DFT results

Calculations on Na₂PdH₆ (space group Fm3̄m) (+3% [001] uniaxial strain, lateral dimensions fixed) with MS0 yield an E_strained − E_unstrained of 1.197 meV per atom and a uniaxial stress σ (positive in tension) of 1.549 GPa.
With optB88-vdW, we obtain for monoclinic InSe (space group C2/m) (+3.38% shear strain between [010] and [100]) an E_strained − E_unstrained of 2.055 meV per atom and a shearing stress of 0.696 GPa.
Calculations on rhombohedral KNbO3 (space group R3m) (+0.8% biaxial strain in the (11-20) plane) with PET-OMat-S+D3(BJ) (machine-learned potential) yield an E_strained − E_unstrained of 1.159 meV per atom and an average in-plane normal stress (+ tensile, − compressive) of 1.703 GPa.
With optPBE-vdW, we obtain for Ag₂HgGeTe₄ (space group I4̄2m) ((100)-plane biaxial strain: +1.5%) an E_strained − E_unstrained of 1.495 meV per atom and an average in-plane normal stress (+ tensile, − compressive) of 0.483 GPa.
Calculations on Hf₂V₃Co (space group R3̄m) (-1% uniaxial strain parallel to [112̄0]) with SevenNet-0 (machine-learned potential) yield an E_strained − E_unstrained of 0.330 meV per atom and a uniaxial stress σ (positive in tension) of -0.658 GPa.
Calculations on MgLaCu₂ (space group Fm3̄m) ((111) plane strained biaxially by +3.6%, remaining dimensions unchanged) with LDA (remark: doubtful) yield an E_strained − E_unstrained of 17.06 meV per atom.
Calculations on Ca2SSe (space group P4/mmm) (+1.5% biaxial strain in the (001) plane, other dimensions held) with PBEsol yield an E_strained − E_unstrained of 4.623 meV per atom and an average in-plane normal stress (+ tensile, − compressive) of 2.020 GPa.
Calculations on CaMo₂O₅ (space group P2₁/m) ((100)-plane biaxial strain: +1.5%) with HSE06 (remark: doubtful: the cell isn't fully relaxed) yield an E_strained − E_unstrained of 4.809 meV per atom and an average in-plane normal stress (+ tensile, − compressive) of 3.842 GPa.
Calculations on FePt2Ni (space group P4/mmm) (-0.5% biaxial strain in the (001) plane) with PET-OMat-S (machine-learned potential) yield an E_strained − E_unstrained of 0.530 meV per atom and an average in-plane normal stress (+ tensile, − compressive) of -1.195 GPa.
With WC, we obtain for CdHfN2 (space group R-3m) (+1.6% biaxial strain in the (0001) plane) an E_strained − E_unstrained of 8.502 meV per atom and an average in-plane normal stress (+ tensile, − compressive) of 6.637 GPa.
Calculations on GaAl₃N₄ (space group P4̄3m) ((001)-plane biaxial strain: -0.75%) with PBEsol yield an E_strained − E_unstrained of 1.126 meV per atom and an average in-plane normal stress (+ tensile, − compressive) of -2.072 GPa.
With LDA, we obtain for Mg₂Si₂PSbAs₂ (space group C2) ((001) plane strained biaxially by +3%, remaining dimensions unchanged) an E_strained − E_unstrained of 18.22 meV per atom and an average in-plane normal stress (+ tensile, − compressive) of 3.834 GPa.
Calculations on SnGe₇Si₄ (space group P1) ((001) plane strained biaxially by +1.6%, remaining dimensions unchanged) with r2SCAN yield an E_strained − E_unstrained of 6.868 meV per atom and an average in-plane normal stress (+ tensile, − compressive) of 2.916 GPa.
With GFN1-xTB (tight binding), we obtain for In₅N₄P (space group R3m) (-2.25% uniaxial strain parallel to [0001]) an E_strained − E_unstrained of 2.541 meV per atom and a uniaxial stress σ (positive in tension) of -1.983 GPa.
Calculations on BaCu2GeSe4 (space group I222) (+1.5% biaxial strain in the (001) plane) with PBEsol yield an E_strained − E_unstrained of 2.496 meV per atom and an average in-plane normal stress (+ tensile, − compressive) of 1.065 GPa.
Calculations on Si₃GeC₆ (space group Cm) ((100)-plane biaxial strain: -0.75%) with PET-MAD-S 1.6 (machine-learned potential) yield an E_strained − E_unstrained of 1.841 meV per atom and an average in-plane normal stress (+ tensile, − compressive) of -4.012 GPa.
With r2SCAN+rVV10, we obtain for In₂Ga₂PSb₃ (space group P3m1) (-1.6% uniaxial strain parallel to [0001]) an E_strained − E_unstrained of 2.509 meV per atom and a uniaxial stress σ (positive in tension) of -1.717 GPa.
Calculations on Na₂TlInF₆ (space group R3) (strained +1.5% in shear between [0001] and [112̄0]) with PBEsol yield an E_strained − E_unstrained of 0.145 meV per atom and a shearing stress of 0.191 GPa.
Calculations on PbSnSSe (space group P2/m) (-1.5% [100] uniaxial strain, lateral dimensions fixed) with PET-OMat-S (machine-learned potential) yield an E_strained − E_unstrained of 1.516 meV per atom and a uniaxial stress σ (positive in tension) of -1.193 GPa.
With MACE-MPA-0 (machine-learned potential), we obtain for In₄Bi (space group P3̄m1) (-0.8% uniaxial strain parallel to [11̄00]) an E_strained − E_unstrained of 0.054 meV per atom and a uniaxial stress σ (positive in tension) of -0.084 GPa.
Calculations on Cd₂Mg₂SeTe₃ (space group P3m1) (strained +1.5% in shear between [11̄00] and [112̄0]) with PET-OMAD-S (machine-learned potential) yield an E_strained − E_unstrained of 0.221 meV per atom and a shearing stress of 0.162 GPa.
Calculations on GaAl₃P₂Sb₂ (space group R3m) (strained +1.2% in shear between [112̄0] and [11̄00]) with r2SCAN yield an E_strained − E_unstrained of 0.471 meV per atom and a shearing stress of 0.507 GPa.
Calculations on hexagonal diamond Si (space group P6₃/mmc) ((101̄0)-plane biaxial strain: -3%) with LDA yield an E_strained − E_unstrained of 24.44 meV per atom and an average in-plane normal stress (+ tensile, − compressive) of -6.737 GPa.
Calculations on In₃AlAs₄ (space group R3m) (+2.4% uniaxial strain parallel to [112̄0]) with SOGGA yield an E_strained − E_unstrained of 3.526 meV per atom and a uniaxial stress σ (positive in tension) of 1.764 GPa.
Calculations on orthorhombic NiSi (space group Pnma) ((100) plane strained biaxially by +2%, remaining dimensions unchanged) with r2SCAN yield an E_strained − E_unstrained of 11.55 meV per atom and an average in-plane normal stress (+ tensile, − compressive) of 7.274 GPa.
Calculations on ScCo₃B₂ (space group P6/mmm) (+3% [112̄0] uniaxial strain, lateral dimensions fixed) with MACE-MPA-0 (machine-learned potential) yield an E_strained − E_unstrained of 9.929 meV per atom and a uniaxial stress σ (positive in tension) of 10.01 GPa.
Calculations on IrPS (space group P2₁3) (+2.4% uniaxial strain parallel to [001]) with PBEsol yield an E_strained − E_unstrained of 11.07 meV per atom and a uniaxial stress σ (positive in tension) of 9.744 GPa.
With r2SCAN, we obtain for Sr6Ca2N4Se (space group R3m) (+1.6% biaxial strain in the (0001) plane, other dimensions held) an E_strained − E_unstrained of 4.003 meV per atom and an average in-plane normal stress (+ tensile, − compressive) of 1.449 GPa.
With r2SCAN+D3(BJ), we obtain for NiO2 (space group P63mc) (-0.75% biaxial strain in the (0001) plane) an E_strained − E_unstrained of 1.626 meV per atom and an average in-plane normal stress (+ tensile, − compressive) of -3.576 GPa.
With rev-vdW-DF2, we obtain for GaBNAs (space group P6̄m2) ((0001)-plane biaxial strain: -3%) an E_strained − E_unstrained of 50.49 meV per atom and an average in-plane normal stress (+ tensile, − compressive) of -17.79 GPa.
With SevenNet-l3i5 (machine-learned potential), we obtain for KCuCl2 (space group R-3m) (+1% biaxial strain in the (0001) plane) an E_strained − E_unstrained of 0.160 meV per atom and an average in-plane normal stress (+ tensile, − compressive) of 0.067 GPa.
With r2SCAN+D3(BJ), we obtain for WMoS₄ (space group P6̄m2) (-3% [112̄0] uniaxial strain, lateral dimensions fixed) an E_strained − E_unstrained of 13.74 meV per atom and a uniaxial stress σ (positive in tension) of -8.312 GPa.